## fluorinated monoclinic ZrO<sub>2</sub>(-111) at a coverage of 18.0 F nm⁻², recoil ejection of O from the surface, primary knock-on atom O, 1.89 Å deeper than the outermost atom, 3 O–Zr bonds to the slab, directed along the normal toward vacuum, 1.33 nm² cell, 0 K
r2SCAN+rVV10 on r2SCAN geometries results
remark: not checked against measurements
ΔE for removal of neutral O to infinity (all atoms frozen): 9.62 eV

## aqueous half-reaction [CrF2(H2O)4]⁺ + e⁻ ⇌ [CrF2(H2O)3] + H2O
r2SCAN-D4/SMD//B3LYP-D4 with no outer waters and a literature proton hydration energy results
remark: the same calculation in ωB97M-V/SMD missed its lab check; the method's mean absolute error on like measurements is 0.26 V
standard reduction potential E° versus the standard hydrogen electrode: -0.96 V

## monoclinic HfO<sub>2</sub> (space group #14), N<sub>i</sub>, charge +3, C1 symmetry, atom: the defect's N, with 2 O and 2 Hf as neighbours
r²SCAN results
highest local vibrational mode (LVM) frequency with only this atom allowed to move: 1018 cm-1
Einstein wavenumber along the intermediate principal axis (all other atoms fixed): 961 cm-1
single-atom vibrational frequency in the softest direction with all other atoms frozen: 467 cm-1

## low quartz (SiO<sub>2</sub>), H<sub>i</sub>-Ga<sub>Si</sub> associate, charge +1, spin 1/2, about C1 symmetry, nucleus: O with 1 Si at 1.60 Å and 1 Ga at 1.74 Å, 3.01 Å from the atom with the most spin
r2SCAN on HSE06 geometries results
remark: HSE06, which gave the structure, may spread the hole too far; in a test radical the isotropic part was over 25% off the all-electron value
isotropic hyperfine parameter a for ¹⁷O: -6.39 MHz
¹⁷O dipolar hyperfine coupling T (A∥ = a<sub>iso</sub> + 2T): -14.3 MHz